Calculated properties

Formula; Symmetry; Theory; Mean bond length at the Ta site for 3-fold coordination [Å]
Ta2TiCN2; Pm; DFT (r2SCAN); 2.105